Computed values

When NbMoCo [P3m1] is calculated with GGA-PBEsol, the V/N is 14.5 A^3/atom.
When Ruddlesden-Popper Ba2ZrO4 [I4/mmm, #139] (+3% shear, axes [001] and [100]) is calculated with HSE (remark: doubtful: two programs disagree under PBEsol), the shortest Ba–X distance (X in the first shell) is 2.624 Å.
When TiMo2Mn [F-43m] is calculated with vdW-DF3-opt1, the density of states N(E) averaged over approximately E_F ± 0.2 eV is 0.723 states/eV per atom and the mean magnitude of the group velocity on the Fermi surface is 4.099 10⁵ m/s.
When Bi2Sb2Se3Te3 [Pm] is calculated with r²SCAN, the unit-cell edge length a is 7.983 Å, the b-axis length is 4.271 Å, the cell parameter along the c axis is 9.816 Å, the volumetric mass density is 6.719 g/cm³, the mean distance to the closest neighbouring atom is 2.769 Å and the lattice angle β of the conventional cell is 108.9 °.
When Mn4Rh4Ir3PtSi4 [P-43m, #215] is calculated with MACE-MPA-0 (machine-learned potential), the V/N is 13.6 A^3/atom.
When MgTcF6 [R-3, #148] is calculated with GGA-PBEsol (remark: doubtful: two programs disagree under PBEsol), the V/N is 13.8 A^3/atom.
When Al4NP2Sb [Ima2, #46] is calculated with HSE (remark: doubtful: it includes the strain energy of another functional's geometry), the formation enthalpy is -0.45 eV per atom.
When MgIn2Se2Te2 [C2, #5] (-1.2% biaxial strain parallel to (001)) is calculated with HSE, the computed minimum direct band gap is 1.855 eV, the hole eff. mass (directional harmonic avg.) is 0.308 m_0, the energy relative to the unstrained structure is 1.827 meV per atom and the average in-plane stress (tensile positive) is -0.756 GPa.
We ran r2SCAN+rVV10 on CoPtBr6 [C2/m, #12] (treated as non-magnetic) and found that its V/N is 26.6 A^3/atom.
When Cs2InCl5 [P4/mmm] is calculated with PBEsol+D3(BJ) (remark: doubtful: it includes the strain energy of another functional's geometry), the formation enthalpy is -1.76 eV per atom.
When CsPdO6I [P312, #149] is calculated with TASK (remark: doubtful), the hole eff. mass (directional harmonic avg.) is 4.226 m_0.
We ran r2SCAN+rVV10 on Mo2O2ICl7 [P1, #1] (-0.75% biaxial strain parallel to (100)) and found that its computed minimum direct band gap is 0.752 eV.
When BeZnSe2 [Cm, #8] (+0.8% [010] uniaxial strain) is calculated with HSE, the computed band gap E_g is 3.49 eV.
We ran GGA-PBEsol on Ga3AlBAs5 [R3m, #160] and found that its G_VRH is 45.30 GPa, its VRH Young's modulus is 113.5 GPa, its C11 is 136.2 GPa, its C12 is 46.86 GPa, its C13 is 38.62 GPa and its C33 is 170.9 GPa.
We ran SevenNet-0 (machine-learned potential) on Na3PO4 [I-42m, #121] and found that its formation enthalpy is -2.20 eV per atom. When Na3PO4 (P-421c) is measured, the formation enthalpy is -460 kcal/mol (298 K).
We ran LDA on Co4NiCu [P-6] and found that its C13 is 146.4 GPa, its C33 is 458.8 GPa, its C44 is 89.70 GPa, its largest single-site spin moment (m_max) is 1.614 Bohr magnetons, its magneto-crystalline anisotropy energy per atom (positive values indicate an easy axis) is 0.047 meV per atom and its MCA energy density (+ easy axis, − easy plane) is 0.736 MJ/m³.